First-principles data

Task: estimate the r²SCAN+rVV10 result for ZrCl4 adsorbate on the (110) face of chlorinated rutile TiO2, 2.6 terminal Cl/nm² and 2.6 bridging Cl/nm² (molecularly adsorbed at 0.87 per nm²).
Answer: d_min(Zr_ads-Cl_surf) 2.69 Å, d_min(Cl_ads-Ti_surf) 2.51 Å and largest change in d(Zr–Cl) from the free to the adsorbed molecule 0.221 Å